Calculated properties

When V_{N} (q = 0) (site 1 of 3) in GaAl5N6 (space group P31m) (36-atom supercell, elemental reference states) is calculated with PBE, the formation energy E_f is 5.94 eV.